Computed values

At the vdW-DF-cx level, triclinic HgGaAlTeSe3 (P1) (remark: doubtful: it includes the strain energy of another functional's geometry) shows an energy of mixing from HgGaAlTe4 and HgGaAlSe4 in the I-4 structure of 7.561 meV/atom. According to vdW-DF-cx, triclinic HgGaAlTe3Se (P1) (remark: doubtful: it includes the strain energy of another functional's geometry) has an energy of mixing from HgGaAlTe4 and HgGaAlSe4 in the I-4 structure of 7.166 meV/atom.